harmonic transition-state theory on RPBE//rev-vdW-DF2 run on bond scission of adsorbed CH₃CNHCH that gives CH₃CNHC* and H* on ruthenium (101̄5) finished: log10 of the rate constant of the forward reaction in s⁻¹ at 200 °C = 10.6, log10 of the rate constant of the forward reaction in s⁻¹ at 300 °C = 11.1, log10 of the rate constant of the forward reaction in s⁻¹ at 400 °C = 11.4, log₁₀(k_−1/s⁻¹), reverse step, per site with θ = 1 for each reacting adsorbate, T = 300 °C = 2.2
harmonic transition-state theory on r2SCAN+rVV10//rev-vdW-DF2 run on Mo(321)-mediated cleavage of adsorbed cyclo[CH(O)CHCHCHCH] into surface-bound C5H5 and O fragments (remark: the same calculation in rev-vdW-DF2 missed its lab check on barriers) finished: log10 of the rate constant of the forward reaction in s⁻¹ at 200 °C = 10.2, log10 of the rate constant of the forward reaction in s⁻¹ at 300 °C = 10.7, log10 of the rate constant of the forward reaction in s⁻¹ at 400 °C = 11.1, log₁₀(k_−1/s⁻¹), reverse step, per site with θ = 1 for each reacting adsorbate, T = 300 °C = -7.9
harmonic transition-state theory on RPBE//rev-vdW-DF2 run on reaction Rh(EtCp)(cod)* → Rh(cyclo[CH2CH2CHCHCH2CHCHCH])(EtCp)* + H* on Rh(111), cod: 1,5-cyclooctadiene (remark: the reactant is unbound in this method, so this means little) finished: log10 of the rate constant of the forward reaction in s⁻¹ at 200 °C = 5.3, log10 of the rate constant of the forward reaction in s⁻¹ at 300 °C = 6.6, log10 of the rate constant of the forward reaction in s⁻¹ at 400 °C = 7.5
harmonic transition-state theory on r2SCAN+rVV10//rev-vdW-DF2 run on reaction AlH(iPr-amd)* → Al(iPr-amd)* + H* on Al-terminated θ-CuAl2(001), iPr-amd: N,N'-diisopropylacetamidinate (remark: the same calculation in rev-vdW-DF2 missed its lab check on barriers) finished: log10 of the rate constant of the forward reaction in s⁻¹ at 200 °C = 8.5, log10 of the rate constant of the forward reaction in s⁻¹ at 300 °C = 9.7, log10 of the rate constant of the forward reaction in s⁻¹ at 400 °C = 10.6, log₁₀(k_−1/s⁻¹), reverse step, per site with θ = 1 for each reacting adsorbate, T = 300 °C = 11.1
harmonic transition-state theory on r2SCAN+rVV10//rev-vdW-DF2 run on the reaction cyclo[CCCHCHCHCH]* → CCHCHCHCHC* on Si-terminated C54-TiSi2(111) (remark: the same calculation in rev-vdW-DF2 missed its lab check on barriers; the surface itself rearranges; a much lower path may exist) finished: log10 of the rate constant of the forward reaction in s⁻¹ at 200 °C = -10.3, log10 of the rate constant of the forward reaction in s⁻¹ at 300 °C = -6.3, log10 of the rate constant of the forward reaction in s⁻¹ at 400 °C = -3.4, base-10 logarithm of the reverse reaction rate constant in s⁻¹ at 300 °C = 2.5
harmonic transition-state theory on optB88-vdW//rev-vdW-DF2 run on reaction Ti(CH3CH(CH2)CH3)Cl3* + H* → TiCl3* + CH3CH(CH3)CH3* on Al-terminated γ-TiAl(110) (remark: the same calculation in rev-vdW-DF2 missed its lab check on barriers; a much lower path may exist) finished: log10 of the forward rate constant in site⁻¹ s⁻¹ at 200 °C and unit coverages = 0.1, log10 of the forward rate constant in site⁻¹ s⁻¹ at 300 °C and unit coverages = 2.5, log10 of the forward rate constant in site⁻¹ s⁻¹ at 400 °C and unit coverages = 4.2, log₁₀(k_−1/s⁻¹), reverse step, per site with θ = 1 for each reacting adsorbate, T = 300 °C = 1.7
harmonic transition-state theory on RPBE//rev-vdW-DF2 run on loss of one O atom from adsorbed MoO₂Cl to the surface, forming MoOCl* and O*, on Si-terminated MoSi₂(112) in the tetragonal phase (remark: the surface itself rearranges; the saddle has no imaginary mode on a rigid slab) finished: log10 of the rate constant of the forward reaction in s⁻¹ at 200 °C = 2.1, log10 of the rate constant of the forward reaction in s⁻¹ at 300 °C = 4.0, log10 of the rate constant of the forward reaction in s⁻¹ at 400 °C = 5.2
harmonic transition-state theory on r2SCAN+rVV10//rev-vdW-DF2 run on dissociation of adsorbed SiH₂CH₂CHCH₂ into adsorbed SiHCH₂CHCH₂ and an adsorbed H atom on Si-terminated MnP-type RhSi(011) (axes b < a < c) (remark: the same calculation in rev-vdW-DF2 missed its lab check on barriers; no saddle was found on the path) finished: log10 of the rate constant of the forward reaction in s⁻¹ at 200 °C = 9.0, log10 of the rate constant of the forward reaction in s⁻¹ at 300 °C = 9.9, log10 of the rate constant of the forward reaction in s⁻¹ at 400 °C = 10.5, log₁₀(k_−1/s⁻¹), reverse step, per site with θ = 1 for each reacting adsorbate, T = 300 °C = 8.1
harmonic transition-state theory on r2SCAN+rVV10//rev-vdW-DF2 run on the reaction SiFCH3* → SiCH3* + F* on W(110) (remark: the same calculation in rev-vdW-DF2 missed its lab check on barriers) finished: log10 of the rate constant of the forward reaction in s⁻¹ at 200 °C = 11.8, log10 of the rate constant of the forward reaction in s⁻¹ at 300 °C = 12.0, log10 of the rate constant of the forward reaction in s⁻¹ at 400 °C = 12.1, log₁₀(k_−1/s⁻¹), reverse step, per site with θ = 1 for each reacting adsorbate, T = 300 °C = 6.3
harmonic transition-state theory on rev-vdW-DF2 run on conversion of the ring species cyclo[CH(SiI)CHCHCHCH]* to cyclo[CH(Si)CHCHCHCH]* with release of I* onto Co/Si-terminated CoSi(100) (remark: this method missed its lab check on barriers) finished: log10 of the rate constant of the forward reaction in s⁻¹ at 200 °C = 4.8, log10 of the rate constant of the forward reaction in s⁻¹ at 300 °C = 6.3, log10 of the rate constant of the forward reaction in s⁻¹ at 400 °C = 7.4, log₁₀(k_−1/s⁻¹), reverse step, per site with θ = 1 for each reacting adsorbate, T = 300 °C = 8.6
harmonic transition-state theory on optB88-vdW//rev-vdW-DF2 run on Cl elimination from adsorbed cyclo[CH(SiCl₃)CHCHCHCH] to adsorbed cyclo[CH(SiCl₂)CHCHCHCH] plus adsorbed Cl on the Si-terminated CoSi₂(111) surface (remark: the same calculation in rev-vdW-DF2 missed its lab check on barriers) finished: log10 of the rate constant of the forward reaction in s⁻¹ at 200 °C = -0.2, log10 of the rate constant of the forward reaction in s⁻¹ at 300 °C = 2.1, log10 of the rate constant of the forward reaction in s⁻¹ at 400 °C = 3.7, log₁₀(k_−1/s⁻¹), reverse step, per site with θ = 1 for each reacting adsorbate, T = 300 °C = -0.6, common logarithm of the reaction probability per molecule striking the surface from the gas at 300 °C = -8.7
harmonic transition-state theory on optB88-vdW//rev-vdW-DF2 run on surface reaction cyclo[C(CH₃)CH₂CH₂CH₂CH](ads) → cyclo[C(CH₃)CH₂CH₂CHCH](ads) + H(ads) on Ir(111) (remark: the same calculation in rev-vdW-DF2 missed its lab check on barriers) finished: log10 of the rate constant of the forward reaction in s⁻¹ at 200 °C = 8.3, log10 of the rate constant of the forward reaction in s⁻¹ at 300 °C = 9.2, log10 of the rate constant of the forward reaction in s⁻¹ at 400 °C = 9.8, log₁₀(k_−1/s⁻¹), reverse step, per site with θ = 1 for each reacting adsorbate, T = 300 °C = 5.7, common logarithm of the reaction probability per molecule striking the surface from the gas at 300 °C = 0.0
harmonic transition-state theory on rev-vdW-DF2 run on the reaction Co(CH3CH(CH2)CH3)(tmeda)Cl* → Co(tmeda)Cl* + CH3CH(CH2)CH3* on Al/Co-terminated CoAl(110), tmeda: tetramethylethylenediamine (remark: this method missed its lab check on barriers; a bond is so stretched that an adsorbate may be little more than its pieces; the barrier may be far too high, as the path may not begin at the reactant's lowest pose) finished: log10 of the rate constant of the forward reaction in s⁻¹ at 200 °C = 5.0, log10 of the rate constant of the forward reaction in s⁻¹ at 300 °C = 6.4, log10 of the rate constant of the forward reaction in s⁻¹ at 400 °C = 7.3
harmonic transition-state theory on RPBE//rev-vdW-DF2 run on elementary step CH₃N(C)CH₂C* + O* → CH₃N(C)CHC* + OH* on Ni(111) finished: log10 of the forward rate constant in site⁻¹ s⁻¹ at 200 °C and unit coverages = 1.2, log10 of the forward rate constant in site⁻¹ s⁻¹ at 300 °C and unit coverages = 3.2, log10 of the forward rate constant in site⁻¹ s⁻¹ at 400 °C and unit coverages = 4.7, log₁₀(k_−1/s⁻¹), reverse step, per site with θ = 1 for each reacting adsorbate, T = 300 °C = 4.7
harmonic transition-state theory on RPBE//rev-vdW-DF2 run on the reaction CH3* → CH2* + H* on Si-terminated IrSi(011) (axes b < a < c) finished: log10 of the rate constant of the forward reaction in s⁻¹ at 200 °C = -0.3, log10 of the rate constant of the forward reaction in s⁻¹ at 300 °C = 1.9, log10 of the rate constant of the forward reaction in s⁻¹ at 400 °C = 3.5, log₁₀(k_−1/s⁻¹), reverse step, per site with θ = 1 for each reacting adsorbate, T = 300 °C = 9.6
harmonic transition-state theory on rev-vdW-DF2 run on SiH₂OC(CH₃)(CHC(CH₃)(O))(a) → SiHOC(CH₃)(CHC(CH₃)(O))(a) + H(a) on copper(111) (remark: this method missed its lab check on barriers) finished: log10 of the rate constant of the forward reaction in s⁻¹ at 200 °C = 10.2, log10 of the rate constant of the forward reaction in s⁻¹ at 300 °C = 10.7, log10 of the rate constant of the forward reaction in s⁻¹ at 400 °C = 11.0, log₁₀(k_−1/s⁻¹), reverse step, per site with θ = 1 for each reacting adsorbate, T = 300 °C = 11.4
harmonic transition-state theory on RPBE//rev-vdW-DF2 run on reaction Ta(N(CH3)2)3N* + H* → Ta(N(CH3)2)2N* + HN(CH3)2* on N-terminated ε-TaN(10-11) (remark: a lower path, on which other bonds change too, may exist) finished: log10 of the forward rate constant in site⁻¹ s⁻¹ at 200 °C and unit coverages = -9.2, log10 of the forward rate constant in site⁻¹ s⁻¹ at 300 °C and unit coverages = -5.3, log10 of the forward rate constant in site⁻¹ s⁻¹ at 400 °C and unit coverages = -2.5, log₁₀(k_−1/s⁻¹), reverse step, per site with θ = 1 for each reacting adsorbate, T = 300 °C = -6.6
harmonic transition-state theory on r2SCAN+rVV10//rev-vdW-DF2 run on the reaction CH3OH* → CH2OH* + H* on Mo/N-terminated β-Mo2N(001) (remark: the same calculation in rev-vdW-DF2 missed its lab check on barriers) finished: log10 of the rate constant of the forward reaction in s⁻¹ at 200 °C = 4.5, log10 of the rate constant of the forward reaction in s⁻¹ at 300 °C = 5.8, log10 of the rate constant of the forward reaction in s⁻¹ at 400 °C = 6.7, common logarithm of the reaction probability per molecule striking the surface from the gas at 300 °C = -1.3
harmonic transition-state theory on rev-vdW-DF2 run on reaction Al(N(CH3)2)(Cp)* → Al(N(CH3)2)* + (Cp)* on Al-terminated Al3Ti(110) (remark: this method missed its lab check on barriers; the saddle has no imaginary mode on a rigid slab) finished: log10 of the rate constant of the forward reaction in s⁻¹ at 200 °C = 3.5, log10 of the rate constant of the forward reaction in s⁻¹ at 300 °C = 5.3, log10 of the rate constant of the forward reaction in s⁻¹ at 400 °C = 6.5, log₁₀(k_−1/s⁻¹), reverse step, per site with θ = 1 for each reacting adsorbate, T = 300 °C = 11.6
harmonic transition-state theory on RPBE//rev-vdW-DF2 run on *SiCl₃N(C(CH₃)(NCH₃))(CH₃) → *Me-amd + *SiCl₃ on NiSi(111) (Ni/Si-term.), Me-amd: N,N'-dimethylacetamidinate (remark: a lower, chelated state may have been missed; only an estimate, as no saddle converged; the reactant is unbound in this method, so this means little) finished: log10 of the rate constant of the forward reaction in s⁻¹ at 200 °C = 5.6, log10 of the rate constant of the forward reaction in s⁻¹ at 300 °C = 7.0, log10 of the rate constant of the forward reaction in s⁻¹ at 400 °C = 8.0
harmonic transition-state theory on optB88-vdW//rev-vdW-DF2 run on reaction Ti(N(CH3)2)2(NH2)Cl2* → Ti(N(CH3)2)2(NH2)Cl* + Cl* on N/Ti-terminated TiN(100) (remark: the same calculation in rev-vdW-DF2 missed its lab check on barriers) finished: log10 of the rate constant of the forward reaction in s⁻¹ at 200 °C = 6.7, log10 of the rate constant of the forward reaction in s⁻¹ at 300 °C = 7.8, log10 of the rate constant of the forward reaction in s⁻¹ at 400 °C = 8.5, log₁₀(k_−1/s⁻¹), reverse step, per site with θ = 1 for each reacting adsorbate, T = 300 °C = 6.4
harmonic transition-state theory on optB88-vdW//rev-vdW-DF2 run on reaction Ir(Me-amd)(CO)* → Ir(CO)* + Me-amd* on Al/Ir-terminated IrAl(110), Me-amd: N,N'-dimethylacetamidinate (remark: the same calculation in rev-vdW-DF2 missed its lab check on barriers) finished: log10 of the rate constant of the forward reaction in s⁻¹ at 200 °C = 8.0, log10 of the rate constant of the forward reaction in s⁻¹ at 300 °C = 8.9, log10 of the rate constant of the forward reaction in s⁻¹ at 400 °C = 9.5, log₁₀(k_−1/s⁻¹), reverse step, per site with θ = 1 for each reacting adsorbate, T = 300 °C = 12.0
harmonic transition-state theory on r2SCAN+rVV10//rev-vdW-DF2 run on AlClI₃* → AlClI₂* + I* on Al/Sc-terminated Al₃Sc(111) (remark: the same calculation in rev-vdW-DF2 missed its lab check on barriers; further bonds break past the saddle) finished: log10 of the rate constant of the forward reaction in s⁻¹ at 200 °C = 10.1, log10 of the rate constant of the forward reaction in s⁻¹ at 300 °C = 10.5, log10 of the rate constant of the forward reaction in s⁻¹ at 400 °C = 10.8, log₁₀(k_−1/s⁻¹), reverse step, per site with θ = 1 for each reacting adsorbate, T = 300 °C = 2.8
harmonic transition-state theory on r2SCAN+rVV10//rev-vdW-DF2 run on reaction Rh(CH₂CHCH₂)₃* + H* → Rh(CH₂CHCH₂)₂* + CH₃CHCH₂* on the Al/Rh-terminated RhAl(110) surface (remark: the same calculation in rev-vdW-DF2 missed its lab check on barriers; the saddle is only one stage's, and another may be higher; DFT didn't follow the whole path) finished: log10 of the forward rate constant in site⁻¹ s⁻¹ at 200 °C and unit coverages = 2.4, log10 of the forward rate constant in site⁻¹ s⁻¹ at 300 °C and unit coverages = 4.3, log10 of the forward rate constant in site⁻¹ s⁻¹ at 400 °C and unit coverages = 5.7, log₁₀(k_−1/s⁻¹), reverse step, per site with θ = 1 for each reacting adsorbate, T = 300 °C = -16.2
harmonic transition-state theory on optB88-vdW//rev-vdW-DF2 run on Co(CH₃)Cl* dissociation into CoCl* and CH₃* on Co(0001) (remark: the same calculation in rev-vdW-DF2 missed its lab check on barriers) finished: log10 of the rate constant of the forward reaction in s⁻¹ at 200 °C = 8.1, log10 of the rate constant of the forward reaction in s⁻¹ at 300 °C = 8.9, log10 of the rate constant of the forward reaction in s⁻¹ at 400 °C = 9.5, log₁₀(k_−1/s⁻¹), reverse step, per site with θ = 1 for each reacting adsorbate, T = 300 °C = 9.0
harmonic transition-state theory on rev-vdW-DF2 run on the reaction SiH* → H* + Si* on Si-terminated HfSi(210) (axes b < c < a) (remark: this method missed its lab check on barriers) finished: log10 of the rate constant of the forward reaction in s⁻¹ at 200 °C = 10.8, log10 of the rate constant of the forward reaction in s⁻¹ at 300 °C = 11.2, log10 of the rate constant of the forward reaction in s⁻¹ at 400 °C = 11.5, log₁₀(k_−1/s⁻¹), reverse step, per site with θ = 1 for each reacting adsorbate, T = 300 °C = 9.9
harmonic transition-state theory on rev-vdW-DF2 run on C₂H₂(ads) → 2 CH(ads) on Mo₅Si₃(110) with Si termination (remark: this method missed its lab check on barriers) finished: log10 of the rate constant of the forward reaction in s⁻¹ at 200 °C = -2.8, log10 of the rate constant of the forward reaction in s⁻¹ at 300 °C = 0.0, log10 of the rate constant of the forward reaction in s⁻¹ at 400 °C = 2.0, log₁₀(k_−1/s⁻¹), reverse step, per site with θ = 1 for each reacting adsorbate, T = 300 °C = -0.1, common logarithm of the reaction probability per molecule striking the surface from the gas at 300 °C = 0.0